Calculated properties

Task: estimate the HSE06 on r²SCAN geometries result for the recoil ejection of F from the surface of reconstructed clean monoclinic HfO2(001) after O → 2 F replacement at a density of 0.9 per nm² (outermost F atom with 2 F-Hf bonds to the surface, recoil along the outward surface normal, 1.06 nm² cell, 0 K) (remark: not checked against measurements).
Answer: E_removal (neutral F to infinite separation, unrelaxed) 7.16 eV